Calculated properties

compound; space group; functional; cell volume per atom [A^3/atom]
Li2ScCuSb2; P3m1; r²SCAN; 18.8